non-crystalline Ge–As–Se (20 at.% Ge, 44 at.% As and 36 at.% Se) was studied in r²SCAN+rVV10 (remark: a learned potential made the glass; this method failed its lab check; its conductivities tend to be low), where its AF thermal conductivity at 100 K equals 0.140 W/(m·K), its AF thermal conductivity at 150 K equals 0.150 W/(m·K), its AF thermal conductivity at 200 K equals 0.154 W/(m·K), its AF thermal conductivity at 250 K equals 0.156 W/(m·K), its AF thermal conductivity at 400 K equals 0.158 W/(m·K) and its AF thermal conductivity at 500 K equals 0.159 W/(m·K).
non-crystalline Si-Ca-O-N (cation ratio Si:Ca = 66:34, N/(N+O) = 0.59) was studied in r²SCAN+rVV10 (remark: a learned potential made the glass), where its Cahill-Pohl lower limit to the thermal conductivity at room temperature equals 1.3 W/(m·K), its Cahill minimum lattice thermal conductivity κ_min at high temperature equals 1.6 W/(m·K), its longitudinal sound speed cL equals 7.35 km/s and its shear wave velocity equals 4.07 km/s.
Within r²SCAN with HSE06's shift, non-crystalline Si–As–Se (16 at.% Si, 22 at.% As and 62 at.% Se) (remark: a learned potential made the glass) is found to have a real part of the refractive index at 1550 nm of 2.427.
Within r²SCAN+rVV10, amorphous As17Te64Se19 (remark: a learned potential made the glass; this method failed its lab check; its conductivities tend to be low) is found to have an AF thermal conductivity at 600 K of 0.134 W/(m·K).
A Cl-on-O substitution in non-crystalline tellurium-oxygen (33.3 at.% Te and 66.7 at.% O) (mean over sites, Fermi level at the valence band's top, against Cl2 molecules and O2 molecules) was studied in HSE06 hybrid DFT (remark: this method failed its lab check; a learned potential made the glass; the carrier often lies away from the defect), where its formation energy of the defect with charge -1 equals 4.25 eV.
Within r²SCAN+rVV10, non-crystalline B4H (ρ = 2.102 g/cm³) (remark: a learned potential made the glass) is found to have a Young modulus of 266.448 GPa, an average number of nearest neighbors per atom of 6.076, an average distance between bonded atoms of 1.772 Å, a formation energy per atom of 0.110 eV atom⁻¹ and a P of 5.497 GPa.
Within r2SCAN meta-GGA, a-Zr–Si (78 at.% Zr and 22 at.% Si) (remark: a learned potential made the glass) is found to have a phonon heat capacity Cv(100 K) in the harmonic approximation of 0.204 kJ/(kg K), a phonon heat capacity Cv(150 K) in the harmonic approximation of 0.255 kJ/(kg K), a phonon heat capacity Cv(200 K) in the harmonic approximation of 0.280 kJ/(kg K), a phonon heat capacity Cv(250 K) in the harmonic approximation of 0.294 kJ/(kg K), a phonon heat capacity Cv(300 K) in the harmonic approximation of 0.302 kJ/(kg K) and a phonon heat capacity Cv(400 K) in the harmonic approximation of 0.311 kJ/(kg K).
amorphous Nb51Ge17Ti17La15 oxide was studied in r²SCAN with HSE06's shift (remark: a learned potential made the glass), where its theoretical Tauc optical gap equals 4.287 eV and its real part of the refractive index at 633 nm equals 2.116.